Calculated properties

Calculations on an ordered alloy with Se on 1 of 16 Ru sites in Ru (P63/mmc) (neutral Ru15Se cell of symmetry Pm) with GGA-PBEsol yield an average lattice parameter a referred to the host unit cell of 2.696 angstrom and a mean cell parameter c, normalised to the host cell of 4.286 angstrom. Calculations on an ordered substitutional alloy with Zr occupying 1/16 of the Mo sites in Mo (Im3̄m, #229) (neutral Mo₁₅Zr supercell, space group Pm-3m) with GGA-PBEsol yield an average lattice parameter a referred to the host unit cell of 3.149 angstrom.